Computed values

D022 TaPt3(112) surface; r2SCAN; surface energy: 2.1 J/m²
ZnGaAsS (R3m, #160); HSE06; computed least direct gap: 1.84 eV; density: 4.66 g/cm³; energy above competing phases: 39 meV/atom
Y2PtO5 (Pbcn); r2SCAN; formation energy: -2.6 eV per atom
Ba3Pb2(BO3)3Cl (C2221, #20); r2SCAN; net magnetic moment: 0.0 μB per atom